RPBE ΔSCF on r2SCAN+rVV10 geometries run on pristine tungsten (110) substrate, S atom (bonded to 4 W of the surface) of reacted COS (split into CO (on W) and S (on W)), adsorbed at an areal density of 0.88/nm² (remark: not checked against measurements; other products may be lower) finished: S 2p3/2 binding energy shift relative to S bonded to C in gas-phase COS (work function of the adsorbate-free surface added) = -3.93 eV
HSE06 ΔSCF on r2SCAN+rVV10 geometries run on bare 4H-SiC(11-20), S atom (in SH; bonded to H, and to Si of the surface) of reacted H2S (split into SH (on Si) and H (on C)), coverage 0.93 per nm² (remark: not checked against measurements; other products may be lower) finished: EB(S 2p3/2) − EB(S 2p3/2 of S bonded to 2 H in gas-phase H2S) = -3.09 eV
r2SCAN ΔSCF on r2SCAN+rVV10 geometries run on pristine molybdenum (110) substrate, S atom (bonded to C, and to 2 Mo of the surface) of intact adsorbed COS, adsorbed at an areal density of 0.89/nm² (remark: not checked against measurements; partly dissociated, with a bond stretched by over 18%; at best metastable, as a reacted form is lower) finished: S 2p3/2 binding energy shift relative to S bonded to C in gas-phase COS (work function of the adsorbate-free surface added) = -4.15 eV, S 2p3/2 BE shift, initial-state part (adsorbate-free surface WF added, reference: S bonded to C in gas-phase COS) = -0.05 eV, electronic relaxation part of the work-function-corrected sulfur 2p3/2 XPS shift vs. S attached to C in COS vapour (Φ of the adsorbate-free surface added) = -4.10 eV
PBEsol ΔSCF on r2SCAN+rVV10 geometries run on clean (001) face of TiSi2 in the C54 structure, S atom (bonded to 2 Si and Ti of the surface) of reacted SF4 (split into S (on Si and Ti), 3 × F (on Ti) and F (on Si and Ti)), adsorbed at an areal density of 0.64/nm² (remark: not checked against measurements; the thin slab distorts; the surface is metastable, as it has a lower form; other products may be lower) finished: shift in S 2p3/2 core ionisation energy (binding energy plus adsorbate-free surface work function) relative to sulfur attached to 4 F in SF4 gas = -10.98 eV
r2SCAN ΔSCF on r2SCAN+rVV10 geometries run on AlN(0001) with a 3:4 ratio of adsorbed F to top-layer Al, S atom (bonded to H and C, and to Al of the surface; donating an H bond to F) of intact adsorbed EtSH, adsorbed at an areal density of 1.00/nm² (remark: not checked against measurements; the slab has an unscreened polarization field; a bond of the surface opens) finished: S 2p3/2 BE shift from S bonded to H and C in ethyl mercaptan vapor = 0.73 eV, initial-state part of the S 2p3/2 shift (relative to S bonded to H and C in gaseous EtSH) = 2.29 eV, final-state (screening) part of the S 2p3/2 shift (relative to S bonded to H and C in gaseous EtSH) = -1.56 eV
r2SCAN ΔSCF on r2SCAN+rVV10 geometries run on bare monoclinic ZrO2(-111), S atom (bonded to 2 H, and to Zr of the surface; donating an H bond to O) of intact adsorbed H2S, coverage 0.75 per nm² (remark: not checked against measurements; at best metastable, as a reacted form is lower) finished: EB(S 2p3/2) − EB(S 2p3/2 of S bonded to 2 H in gas-phase H2S) = -1.44 eV, initial-state component of the S 2p3/2 binding energy shift with respect to S coordinated by 2 H atoms in gaseous H2S = 0.55 eV, S 2p3/2 BE shift due to final-state effects, referenced to S with 2 bonded H neighbors in H2S vapor = -1.99 eV
r2SCAN ΔSCF on r2SCAN+rVV10 geometries run on fluorinated (-111) facet of m-HfO2 (θ_F = 18.3 nm⁻²), S atom (bonded to 2 H, and to Hf of the surface) of intact adsorbed H2S, adsorbed at an areal density of 0.76/nm² (remark: not checked against measurements; the surface is metastable, as it has a lower form; a bond of the surface opens) finished: EB(S 2p3/2) − EB(S 2p3/2 of S bonded to 2 H in gas-phase H2S) = 0.30 eV, initial-state component of the S 2p3/2 binding energy shift with respect to S coordinated by 2 H atoms in gaseous H2S = 1.94 eV, S 2p3/2 BE shift due to final-state effects, referenced to S with 2 bonded H neighbors in H2S vapor = -1.64 eV
PBEsol ΔSCF on r2SCAN+rVV10 geometries run on hydroxylated hexagonal La2O3(0001), with 10.0 OH per nm², S atom (in SH; bonded to H, and to La of the surface; accepting 5 H bonds from O) of reacted H2S (split into SH (on La) and H (on O)), coverage 0.83 per nm² (remark: not checked against measurements; one of several forms of this termination; the surface is metastable, as it has a lower form; other products may be lower; a little less sure, as it converged slowly) finished: EB(S 2p3/2) − EB(S 2p3/2 of S bonded to 2 H in gas-phase H2S) = -5.23 eV